r2SCAN+rVV10 run on Zn11Se10Cl2 in P-4m2 finished: E_form = -0.90 eV/atom
r2SCAN+rVV10, averaged at 300 K run on rhombohedral BeGa2O4 in R-3, No. 148 finished: mean hole effective mass m_h* = 4.18 m0
r2SCAN+rVV10 run on tetragonal Y2C2Te in I41/amd, No. 141 finished: modulus of elasticity in shear = 42 GPa, modulus of elasticity = 108 GPa
DFT-r2SCAN run on LaAcCoAlO6 in P4/nmm finished: D_calc = 8.15 g cm⁻³, ΔE vs. competing phases = 5 meV per atom, atomization energy per atom = 6.36 eV/atom
DFT-r2SCAN run on La7Ti8Sb8O45(BO3) in P3 finished: magnetization M = 0.00 μ_B/atom
DFT-r2SCAN run on orthorhombic LaCo2AsN in Cmcm, No. 63 finished: E_form = -0.74 eV/atom
r2SCAN+rVV10 run on LaAcN2 in Cm finished: D_calc = 8.24 g cm⁻³, ΔE vs. competing phases = 4 meV per atom, atomization energy per atom = 5.88 eV/atom
DFT-r2SCAN run on monoclinic Mg2As2O7 in P21/c, No. 14 finished: modulus of elasticity in shear = 57 GPa, modulus of elasticity = 145 GPa